[r2SCAN molecular dynamics] (-111) surface of monoclinic HfO2, originally clean, then dosed with 10.7 HBr per nm², recoil ejection of H3O from the surface, 6.125 eV recoil of H3O as a whole along the outward surface normal, no covalent bonds to the surface, O 1.57 Å below the highest atom, 1.31 nm² cell, 0 K, single trajectory: maximum pull-back force F_max(H3O) = 1.06 eV/Å, H3O displacement along the outward normal at peak force = 0.88 Å, θ of ejected H3O (from the normal, on clearing the surface) = 4 °, lateral center-of-mass kinetic energy of H3O upon detachment from the surface = 0.01 eV, rotational and vibrational kinetic energy of H3O on leaving the surface = 0.07 eV, E_k(slab) when the H3O gets clear of the surface = 0.18 eV